First-principles data

| Compound | Case | Theory | Remark | Binding energy to the surface (negative if bound) [eV] |
|---|---|---|---|---|
| HCl on Si(100)-(2×1) where every dimer carries one NH$_{2}$ on one atom and one H on the other, the NH$_{2}$ always on the same side of the row | non-dissociative adsorption, θ = 0.85 nm⁻² | RPA@PBEsol//r²SCAN+rVV10 | not checked against measurements; at best metastable, as a reacted form is lower in r2SCAN+rVV10 | -0.15 |